First-principles data

We ran r2SCAN on CoLaRuSi2 in I-4m2, no. 119 and found that its V_zz(La) is -11.7 ×10²¹ V/m², its quadrupole asymmetry parameter for lanthanum is 0.00, its absolute value of the nuclear quadrupole coupling constant of lanthanum is 58.4 MHz, its position of the highest-frequency peak in the lanthanum NQR spectrum is 12.5 MHz, its V_zz(Co) is -2.16 ×10²¹ V/m² and its quadrupole asymmetry parameter for cobalt is 0.00.